Compound & Space group & System & Functional & Remark & ΔE$_{sub}$ [eV] \\
\hline
ordered GaAs$_{0.5}$Sb$_{0.5}$ & P3m1 & Se$_{As}$ center (site 3 of 3), 1/9 substitution & PBEsol & doubtful & 0.07 \\
trigonal selenium & P3$_2$21 & Te$_{Se}$ center, 1/27 substitution & r2SCAN & doubtful: it includes the strain energy of another functional's geometry & 0.04 \\
Be3CuO4 & Amm2 & Cl substituting for O (next to 4 Be), 1 in 16 & PBE+D4 & doubtful: it includes the strain energy of another functional's geometry & 1.83 \\
ordered Ge$_{0.125}$Si$_{0.875}$ & R3 & P$_{Si}$ center (site 1 of 3), -1.5% biaxial strain in the (0001) plane (cubic {111}), 1 in 28 substituted & LDA & doubtful: it includes the strain energy of another functional's geometry & -0.11 \\
ordered CdS$_{0.75}$Te$_{0.25}$ & P3m1 & Sb$_{S}$ center (site 2 of 3), 1/12 substitution & PET-OMat-S (machine-learned potential) & - & 1.98 \\
ZrSi2 & Cmcm & Ga substituting for Si (next to 4 Si and 4 Zr), under +1.2% of biaxial strain in the (001) plane, 1 in 20 & LDA & doubtful: it includes the strain energy of another functional's geometry & -0.08 \\
ordered Si$_{0.75}$Ge$_{0.25}$O$_2$ & P1 & Ga$_{Si}$ center (site 1 of 3), 1/6 substitution & MACE-MPA-0 (machine-learned potential) & - & 4.53 \\
PtCuAl$_3$ & P3m1 & Co$_{Cu}$ center, 1/6 substitution & PBEsol & - & -1.08 \\